DFT results

Calculations on Zn substituting for Al (site 1 of 2) in In2Al3N5 in C2 (1 in 9) with LC-ωPBE (remark: doubtful) yield a calculated widest band gap in the vicinity of the Fermi level of 5.335 eV.
Calculations on an iodine-for-tellurium substitution in MgPtTe in #216 (sublattice concentration 1/8) with AM05 (remark: doubtful: it includes the strain energy of another functional's geometry) yield a ΔE$_{sub}$ of 1.53 eV.